Simulation summary

When TlCl3 in P-62c is calculated with r2SCAN+rVV10, the density is 4.77 g/cc, the ΔE vs. competing phases is 45 meV/atom and the E<sub>coh</sub> is 2.47 eV per atom. Measurements on TlCl3 (C2/m) find a density of 4.7 g/cm³ (298 K) and a cohesive energy of 2.23 eV per atom (heats of formation).
When Se<sub>4</sub>Tl<sub>2</sub>Zn in P1, no. 1 is calculated with vdW-DF-cx, the density is 7.29 g/cc and the ΔE vs. competing phases is 96 meV/atom.
We ran r2SCAN meta-GGA on Ba<sub>2</sub>CaH<sub>6</sub> in P-3, no. 147 and found that its density is 3.55 g/cc, its ΔE vs. competing phases is 31 meV/atom and its E<sub>coh</sub> is 2.86 eV per atom.
We ran r2SCAN+rVV10 on LiOsP in P4/nmm, no. 129 and found that its density is 8.39 g/cc, its E<sub>coh</sub> is 5.05 eV per atom and its DOS at E<sub>F</sub> is 0.233 per eV per atom.
When Al<sub>3</sub>N<sub>5</sub>W in P1, no. 1 is calculated with r2SCAN meta-GGA, the density is 4.93 g/cc, the ΔE vs. competing phases is 227 meV/atom and the E<sub>coh</sub> is 5.76 eV per atom.
When AgF<sub>3</sub>Zn in Pm-3m, no. 221 is calculated with r2SCAN+rVV10, the density is 6.14 g/cc, the ΔE vs. competing phases is 36 meV/atom and the E<sub>coh</sub> is 3.52 eV per atom.
We ran r2SCAN meta-GGA on Eu<sub>2</sub>O<sub>2</sub>S in P-3m1, no. 164 and found that its density is 6.95 g/cc, its ΔE vs. competing phases is -56 meV/atom, its E<sub>coh</sub> is 5.44 eV per atom and its DOS at E<sub>F</sub> is 0.55 per eV per atom. As measured, it has a density of 7.04 g/cm³ (hexagonal).
We ran r2SCAN meta-GGA on Ba<sub>2</sub>EuO<sub>3</sub> in P-3m1, no. 164 and found that its density is 6.82 g/cc, its ΔE vs. competing phases is 25 meV/atom, its E<sub>coh</sub> is 5.29 eV per atom and its DOS at E<sub>F</sub> is 0.57 per eV per atom.
We ran r2SCAN+rVV10 on CaHNiSi in P4/nmm, no. 129 and found that its density is 3.62 g/cc, its E<sub>coh</sub> is 4.16 eV per atom and its DOS at E<sub>F</sub> is 0.306 per eV per atom.
We ran r2SCAN+rVV10 on ferroelectric LiNbO<sub>3</sub> in R3c, no. 161 and found that its density is 4.70 g/cc, its ΔE vs. competing phases is -26 meV/atom and its E<sub>coh</sub> is 6.22 eV per atom. Measurements on it find a density of 4700 kg/m³ (single crystal, trigonal 3m).
We ran DFT (PBE) on CdHgInZr in Pmmm, no. 47 and found that its density is 9.89 g/cc, its ΔE vs. competing phases is -52 meV/atom, its E<sub>coh</sub> is 2.57 eV per atom and its DOS at E<sub>F</sub> is 0.38 per eV per atom.
When BaCu in P63/mmc is calculated with DFT (PBE), the density is 4.63 g/cc, the E<sub>coh</sub> is 2.79 eV per atom and the DOS at E<sub>F</sub> is 0.53 per eV per atom.
We ran r2SCAN meta-GGA on MgRu<sub>2</sub>Sn in Fm-3m, no. 225 and found that its density is 9.22 g/cc, its ΔE vs. competing phases is 41 meV/atom, its E<sub>coh</sub> is 4.51 eV per atom and its DOS at E<sub>F</sub> is 0.84 per eV per atom.
We ran r2SCAN meta-GGA on La<sub>2</sub>Ni<sub>2</sub>Zn in Immm, no. 71 and found that its density is 7.52 g/cc, its ΔE vs. competing phases is 2 meV/atom, its E<sub>coh</sub> is 4.05 eV per atom and its DOS at E<sub>F</sub> is 0.77 per eV per atom.
We ran r2SCAN+rVV10 on CdH<sub>4</sub>O<sub>4</sub>P<sub>2</sub> in C2/c, no. 15 and found that its density is 3.13 g/cc, its ΔE vs. competing phases is 50 meV/atom and its E<sub>coh</sub> is 3.85 eV per atom.
When BaRe<sub>2</sub>Si<sub>2</sub> in I4/mmm, no. 139 is calculated with r2SCAN meta-GGA, the density is 9.10 g/cc, the E<sub>coh</sub> is 5.46 eV per atom and the DOS at E<sub>F</sub> is 0.58 per eV per atom.